DFT results

LDA run on hexagonal NiPtAu2 (space group P-6m2), fixed PdPtAu2 cell finished: mean nearest-neighbour distance = 2.717 Å, ⟨d⟩ from the Ni site to its 12 NNs = 2.735 Å